Simulation summary

Q: What does CCSD(T)//ωB97X-D3(BJ) give for ion-pair production in the gas phase (e + TiCl4 → TiCl3⁺ + Cl⁻ + e) (remark: not checked against measurements; some of this molecule's thresholds have a large triples correction)?
A: The thermodynamic energy threshold E_thr at 0 K is 9.30 eV.

Q: What does ωB97M-V//PBE0-D3(BJ) give for the gas-phase reaction Ti(NMe2)3(OiPr) → TiH(NMe2)3 + Me2CO (remark: not checked against measurements)?
A: The ΔH_rxn at 298 K is 205.6 kJ mol⁻¹, the Gibbs free energy of reaction at 298 K and 1 bar is 155 kJ mol⁻¹, the Gibbs free energy of reaction at 500 K and 1 bar is 118 kJ mol⁻¹ and the Gibbs free energy of reaction at 700 K and 1 bar is 81 kJ mol⁻¹.

Q: What does r²SCAN with semicore states give for an O atom (bonded to 4 In at 2.10 to 2.34 Å) in amorphous 3:1:2 indium-gallium-zinc oxide (defect-free, quenched sample 7) (remark: such values missed their lab check; a learned potential made the glass)?
A: The oxygen-17 quadrupolar coupling C_Q is 1.58 MHz.

Task: estimate the r2SCAN result for an O atom (bonded to 2 In and 1 Ga; 3.81 Å from the defect) at an O vacancy holding one H (charge +1; as H on metal; the missing O was bonded to 1 In, 1 Ga and 1 Zn; nearest metals Ga at 1.5 Å, Zn at 2.4 Å, In at 3.3 Å, Zn at 3.4 Å and Zn at 3.4 Å) in low-density a-InGaZnO4 (ρ = 5.24 g/cm³) (remark: such values missed their lab check; a learned potential made the glass).
Answer: oxygen-17 quadrupolar coupling C_Q 5.57 MHz and EFG tensor asymmetry 0.68

Q: What does PBEsol give for GaN (wurtzite), Sc content 50% of cation sites ((0001) film at -1% biaxial strain, one quasi-random Ga24Sc24N48 cell, uniform polarization reversal through the layered hexagonal structure) (remark: not checked against measurements)?
A: The barrier height for polarization switching is 211.9 meV per formula unit and the ΔE between final and initial polarization states, E_final − E_initial, with dopants kept on their original sites is 1.2 meV per formula unit.

Q: What does PBEsol give for the O–O complex (O_{i}–O_{i}) in diamond-cubic Ge (at the measured lattice, charge 0, Cs symmetry, local vibrational mode: the 3rd highest of 4, shared by the defect's O and O)?
A: The harmonic vibrational frequency (64-site supercell, single k-point) is 529 cm^-1.

Q: What does PBEsol on rescaled r²SCAN geometries give for a free-standing 0.8 nm diameter [110] nanowire of TaAs [I41md] (14 atoms per repeat, as Ta7As7) (remark: partly reconstructed from the ideal cut)?
A: The g(EF), electronic density of states per atom at the Fermi level is 0.162 states/(eV atom).

Q: What does scalar-relativistic r²SCAN give for the Sc + W system (two neutral atoms in free space) (lowest electronic state found, positive if the W end is positive)?
A: The net electric dipole at a pair distance of 1.3 Å is -0.53 D, the net electric dipole at a pair distance of 1.4 Å is -1.05 D, the net electric dipole at a pair distance of 1.5 Å is -1.55 D, the net electric dipole at a pair distance of 1.6 Å is -4.53 D, the net electric dipole at a pair distance of 1.8 Å is -4.14 D and the net electric dipole at a pair distance of 2 Å is -3.51 D.

Task: estimate the transition-state theory on optB88-vdW//r²SCAN+rVV10 result for the reaction Ru(dmbd)(CO)3 → C9H9O3Ru* + H* (by C-H scission; Ru(dmbd)(CO)3 = tricarbonyl(2,3-dimethylbutadiene)ruthenium) at a full inhibitor layer of butanal (bound by butanal → C4H7O* + ½ H2; 3.8 per nm²), less one molecule per cell, on bare Ru(0001) (1.57 nm² cell, gas at 10 Pa) (remark: not checked against measurements; assumes that the H is carried off; with estimated vibrations).
Answer: log10(net TOF / s⁻¹) at 150 °C, without competing reactions -2.5, log10(net TOF / s⁻¹) at 250 °C, without competing reactions -2.6 and log10(net TOF / s⁻¹) at 350 °C, without competing reactions -2.6

Q: What does PBEsol give for randomly distributed substitutional Al on Ti sites in Ti [P63/mmc, #194] (3.1 per 100 lattice sites)?
A: The D_calc is 4.70 g/cm^3 and the ΔV/V0 vs. the defect-free crystal with equal site count (uncertainty ≥ 0.5 percentage points) is -0.4 %.

Task: estimate the ωB97M-V//ωB97X-D3(BJ) result for gaseous (CH3)3CC(O)CHC(OH)C(CH2)(CH3)2 (remark: not checked against measurements).
Answer: AIE (cation rearranges) 5.13 eV

Q: What does DD-PBE0 on HSE06 geometries give for the vacancy–Cl complex (V_{O}–Cl_{O}) in baddeleyite (ZrO2) (charge -2, spin 1/2, on the O site with 4 Zr at a mean 2.21 Å and the O site with 3 Zr at a mean 2.09 Å, about C1 symmetry, nucleus: Zr with 5 O at 2.13 to 2.45 Å and 1 Cl at 2.41 Å, 3.19 Å from the atom with the most spin) (remark: hardly checked against measurements for such a metal; much of the isotropic part may be the PAW potential's error; the isotropic part is numerically unsure by about 3 MHz; the orbital term is left out, and may be large; the isotropic part lacks core polarization)?
A: The isotropic hyperfine parameter a for zirconium-91 is -0.35 MHz.

Q: What does detailed balance with unit sticking on RPBE//rev-vdW-DF2 give for SiH3CH3 adsorbed on Sc/Si-terminated ScSi(010) (axes c < a < b) (remark: the same calculation in rev-vdW-DF2 missed its lab check on binding energies)?
A: The desorption rate constant at 200 °C, log10(k/s⁻¹) is 11.0, the desorption rate constant at 300 °C, log10(k/s⁻¹) is 11.8 and the desorption rate constant at 400 °C, log10(k/s⁻¹) is 12.4.

Q: What does optB88-vdW//rev-vdW-DF2 give for NH3 adsorbed on Rh(111) precovered with 1.3 (Cp) per nm² (1.57 nm² cell) (remark: the same calculation in rev-vdW-DF2 missed its lab check on clean surfaces)?
A: The binding energy to the surface (negative if bound) is -0.97 eV.

Q: What does rev-vdW-DF2 give for atomic Cl adsorbed on Ni-terminated δ-Ni2Si(100) (axes b < a < c) (1.05 nm² cell) (remark: not checked against measurements)?
A: The mean formation energy per adsorbate at 1.0 per nm², against Cl2(g) is -2.15 eV, the mean formation energy per adsorbate at 1.9 per nm², against Cl2(g) is -2.12 eV, the mean formation energy per adsorbate at 3.8 per nm², against Cl2(g) is -2.01 eV, the mean formation energy per adsorbate at 5.7 per nm², against Cl2(g) is -1.95 eV, the mean formation energy per adsorbate at 7.6 per nm², against Cl2(g) is -1.92 eV and the mean formation energy per adsorbate at 8.6 per nm², against Cl2(g) is -1.76 eV.

Q: What does RPBE + defect scattering theory give for interstitial C (C_{i}) in Pd2Al3 [P-3m1, #164] (remark: not checked against measurements)?
A: The Tr(Δρ0)/(3c) (c → 0) is 30.5 μΩ cm per at.%.

Q: What does transition-state theory on rev-vdW-DF2//r²SCAN+rVV10 give for the reaction MoF6 → MoF5* + F* at a full inhibitor layer of bis(dimethylamino)dimethylsilane (bound by SiMe2(NMe2)2 → SiC4H12N* + C2H6N*; 1.1 per nm²), less one molecule per cell, on bare TiN(100) (1.78 nm² cell, gas at 10 Pa) (remark: not checked against measurements; a higher saddle may lie on the way; the rate leaves out the wait in a deeper state, so may be far too fast; with estimated vibrations)?
A: The log10(net TOF / s⁻¹) at 250 °C, without competing reactions is 4.2, the log10(net TOF / s⁻¹) at 400 °C, without competing reactions is 4.1 and the log10(net TOF / s⁻¹) at 550 °C, without competing reactions is 4.1.

Q: What does LDA give for h-BN-like GaN with 4.17% B substitution on the cation sublattice, layers constrained to be planar (clamped to the wurtzite phase's (0001) plane at +2% biaxial strain, one quasi-random Ga46B2N48 cell) (remark: not checked against measurements)?
A: The energy above the wurtzite film is 460.7 meV per formula unit.

Task: estimate the ωB97M-V//ωB97X-D3(BJ) result for the gas-phase dissociation Nb(SiH3)F4 → NbF4 + SiH3 (remark: not checked against measurements).
Answer: bond dissociation energy at 0 K 1.75 eV

Q: What does r2SCAN give for polar o-Hf0.5Zr0.5O2 with 3.12% of the cations replaced by Ba and 1.56% of the O sites left vacant as compensation ((001) film at -3% biaxial strain, one quasi-random Zr16Hf15BaO63 cell) (remark: not checked against measurements)?
A: The unit-cell parameter a is 5.130 Å, the cell parameter b is 4.903 Å and the c lattice parameter is 5.210 Å.

Task: estimate the r2SCAN result for an O atom (bonded to 1 Ga and 2 Zn; to 1 Ga and 3 Zn without the defect; 3.97 Å from the defect) at an O vacancy holding two H (charge 0; as two H on metals; the missing O was bonded to 2 Ga and 1 Zn; nearest metals Ga at 1.8 Å, Zn at 2.0 Å, Zn at 2.5 Å, Zn at 2.6 Å and Zn at 3.5 Å) in gallium zinc oxide (amorphous, 1 Ga per 2 Zn) (remark: not checked against measurements; a learned potential made the glass; includes a lasting rearrangement of the glass; with the core hole its sign may differ).
Answer: initial-state O 1s core-level binding energy shift relative to the O average in the defect-free film -0.05 eV and initial-state contribution to the O 1s binding energy shift, referenced to the same atom with no defect present -0.43 eV

Q: What does transition-state theory on r²SCAN+rVV10 give for the reaction B-O + H2O → B-OH + H-O of one molecule with one B-O bond in boron-doped amorphous silica (4 B per 15 Si, Si30B8O72 supercell) (at one 1.36 Å bond picked as typical, with the attacked B bonded to 3 O, and the leaving O to 1 B and 1 Si at an angle of 150° to the bond) (remark: not checked against measurements; the glass is a bond-switching model; no tunnelling or back reaction)?
A: The common logarithm of the preexponential factor A in s⁻¹ (T = 900 °C, zero-point contribution included) is 13.4.

Task: estimate the B2GP-PLYP-D3(BJ)//ωB97X-D3(BJ) result for gaseous Rh(iPr-amd)(CO)2 (name: dicarbonyl(N,N'-diisopropylacetamidinato)rhodium) (remark: not checked against measurements).
Answer: ionization energy without geometry relaxation 7.61 eV, adiabatic ionization energy 7.30 eV, adiabatic electron affinity 0.48 eV and anion vertical detachment energy 1.50 eV

Q: What does transition-state theory on r²SCAN+rVV10 give for the reaction N-H* + HfCl4 → N-HfCl3* + HCl at a full inhibitor layer of 2,2,6,6-tetramethyl-3,5-heptanedione (enol) (bound by Hthd + NH2* → C11H19O2* + NH3; 1.7 per nm²), less one molecule per cell, on amorphous Si3N4, surface groups: 4.3 NH2/nm² + 4.3 NH/nm² (1.16 nm² cell, gas at 10 Pa) (remark: not checked against measurements; its edge-sharing tetrahedra may be unusually reactive; one patch of a glass that a learned potential made; the reference layer relaxed to a lower form; the slab has a lower form; with estimated vibrations)?
A: The Arrhenius activation energy for reaction from the adsorbed state (250 °C) is 1.25 eV, the log10 of the prefactor of the reaction from the adsorbed state in s⁻¹ at 250 °C is 13.1, the base-10 logarithm of the unimolecular rate constant from the adsorbed state in s⁻¹ at 250 °C is 1.1, the log10 of the reverse rate constant in s⁻¹ at 250 °C is 10.4, the Arrhenius-form activation energy for release of the gaseous product from the surface at 250 °C is 0.38 eV and the log10(A_des / s⁻¹) for the gaseous product at 250 °C is 15.8.

Task: estimate the transition-state theory on rev-vdW-DF2//r²SCAN+rVV10 result for the reaction [C2H2N3]* + Ru(EtCp)2 → EtCp* + [C2H2N3]Ru(EtCp) (Ru(EtCp)2 = bis(ethylcyclopentadienyl)ruthenium) at a full inhibitor layer of 1,2,4-triazole (bound by triazole + OH* → C2H2N3* + H2O; 3.4 per nm²) on amorphous SiO2 with 4.1 OH per nm² (1.45 nm² cell, gas at 10 Pa) (remark: not checked against measurements; a higher saddle may lie on the way; from a constrained structure, not a true saddle; one patch of a glass that a learned potential made; the slab has a lower form; with estimated vibrations).
Answer: Arrhenius activation energy for reaction from the adsorbed state (250 °C) 3.11 eV, base-10 logarithm of the unimolecular rate constant from the adsorbed state in s⁻¹ at 250 °C -18.8 and log10 of the reactive sticking probability at 250 °C -31.3

Q: What does r²SCAN+rVV10 give for coherently strained Zn on Ru(0001) (3 monolayers)?
A: The vacuum level relative to the Fermi level is 4.48 eV, the closest film–substrate contact to Ru, first film layer is 2.66 Å, the Bader charge per atom in the first layer is 0.11 e and the surface-layer spin moment per atom, magnitude, from Hirshfeld analysis is 0.00 μB.

Task: estimate the r2SCAN result for an O atom (bonded to 2 In and 2 Ga; 3.02 Å from the defect) at an O vacancy holding one H (charge -1; as H on metal; the missing O was bonded to 2 In and 2 Zn; nearest metals Ga at 1.6 Å, In at 1.6 Å, Zn at 2.1 Å, Ga at 3.2 Å and Zn at 3.4 Å) in amorphous 3:1:1 indium-gallium-zinc oxide (remark: not checked against measurements; a learned potential made the glass; it may ionize in a larger cell; metals trap two of the electrons, and in HSE06 such forms are almost never as stable as charge +1; without the cell's charged background, about 0.2 eV higher per unit of positive charge; with the core hole its sign may differ).
Answer: initial-state O 1s core-level binding energy shift relative to the O average in the defect-free film 0.40 eV and initial-state contribution to the O 1s binding energy shift, referenced to the same atom with no defect present 0.04 eV

Task: estimate the r²SCAN+rVV10 result for a surface Al atom (bonded to 9 Al, and to O of the adsorbate; level with the adsorbate-free surface's top heavy atom; one of 4 alike) beside reacted O2 (split into 2 × O (on Al)) on adsorbate-free Al(111) (coverage 0.91 per nm²) (remark: other products may be lower).
Answer: d_min(Al–Al) 2.75 Å, longest Al-Al bond distance 3.00 Å and Al–O bond length to the adsorbate 1.84 Å

Task: estimate the transition-state theory on optB88-vdW//r²SCAN+rVV10 result for the reaction O-H* + Hf(NMe2)4 → O-Hf(NMe2)3* + HNMe2 (Hf(NMe2)4 = tetrakis(dimethylamido)hafnium) at a full inhibitor layer of acetylacetone (enol) (bound by Hacac + OH* → C5H7O2* + H2O; 3.3 per nm²) on a-HfO2 with a surface OH coverage of 6.7 per nm² (1.19 nm² cell, gas at 10 Pa) (remark: not checked against measurements; a surface atom is drawn up, over an unknown barrier; from a constrained structure, not a true saddle; one patch of a glass that a learned potential made; the top may be a constrained point on the way into the layer; the true top may be higher; with estimated vibrations).
Answer: log10(net TOF / s⁻¹) at 150 °C, without competing reactions -19.4, log10(net TOF / s⁻¹) at 250 °C, without competing reactions -16.7 and log10(net TOF / s⁻¹) at 350 °C, without competing reactions -14.9

Task: estimate the B2GP-PLYP-D3(BJ)//ωB97X-D3(BJ) result for the gas-phase dissociative electron attachment e⁻ + ZnMe(NSi2H6) → ZnMe⁻ + NSi2H6 (remark: not checked against measurements).
Answer: thermodynamic energy threshold E_thr at 0 K 3.40 eV

Task: estimate the PBEsol on r²SCAN+rVV10 geometries result for perovskite-phase SrTiO3 with Sn occupying 6 of the Ti sites in 8 formula units (one quasi-random cell, stress-free, space group P21, pseudocubic axes a ≤ b ≤ c) (remark: not checked against measurements).
Answer: avg. Ti Born effective charge (BEC, aa component) 6.07 e, average Ti Born charge Z* parallel to b 5.75 e, mean Born effective charge Z*cc of Ti 5.79 e, avg. O Born effective charge (BEC, aa component) -2.41 e, average O Born charge Z* parallel to b -2.46 e and mean Born effective charge Z*cc of O -2.47 e

Q: What does PBEsol ΔSCF on r²SCAN+rVV10 geometries give for a surface Al atom (bonded to 3 N, and to N of the adsorbate; level with the adsorbate-free surface's top heavy atom; one of 2 alike) beside intact adsorbed SiMe2(NMe2)2 on bare AlN(10-10) (coverage 1.08 per nm²) (remark: its lab check passed, but had no case like this; at best metastable, as a reacted form is lower)?
A: The ΔEB(Al 2p3/2) relative to the substrate line is 0.41 eV.